Calculated properties

compound, functional, remark, Δ_rE for separately adsorbed species [eV]
the reaction CHNC* → CH* + CN* on Rh(111), optB88-vdW//rev-vdW-DF2, not checked against measurements, -0.71